Ta2Ni7 (space group C2/m)
functional: r²SCAN
mean Bader charge on tantalum atoms: 1.38 e
mean Bader charge on nickel atoms: -0.40 e

monoclinic Ba1 Rh2 Sn2 (space group P21/c, No. 14)
functional: r²SCAN
mean Bader charge on barium atoms: 1.33 e
mean Bader charge on rhodium atoms: -0.87 e
mean Bader charge on tin atoms: 0.20 e

olivine Yb2ZnS4
functional: r²SCAN
mean Bader charge on ytterbium atoms: 1.89 e
mean Bader charge on zinc atoms: 0.95 e
mean Bader charge on sulfur atoms: -1.18 e

monoclinic Ba5 Ir2 (space group C2/c, No. 15)
functional: r²SCAN
mean Bader charge on barium atoms: 0.83 e
mean Bader charge on iridium atoms: -2.08 e